Calculations on an O atom (bonded to 1 In and 2 Ga; to 1 In, 2 Ga and 1 Zn without the defect; 2.57 Å from the defect) at an O vacancy holding one H (charge -1; as H on metal; the missing O was bonded to 2 Ga and 2 Zn; nearest metals Zn at 1.3 Å, Zn at 1.6 Å, Ga at 2.3 Å, In at 2.8 Å and Ga at 3.2 Å) in amorphous phase of InGaZnO₄ (3 K/ps quench) with r²SCAN (remark: such values missed their lab check; a learned potential made the glass; it may ionize in a larger cell; metals trap two of the electrons, and in HSE06 such forms are almost never as stable as charge +1; the sign means little, as η is near 1) yield a ¹⁷O C_Q of -3.97 MHz and an electric field gradient asymmetry parameter of 0.94.